Computed values

r2SCAN run on LaZr3F15 [R3m] finished: distance to the next valence band = 0.02 eV
r2SCAN run on Zr4Co2N [Fd-3m] finished: largest spin moment within a sphere = 1.32 μB, best other order less best altermagnet = -46 meV per magnetic atom